First-principles data

| crystal | space group | method | formation energy [eV per atom] |
|---|---|---|---|
| barium iridium rhodium boride (BaIrRhB$_{2}$) | I$\bar{4}$m2 | DFT-PBEsol | -0.51 |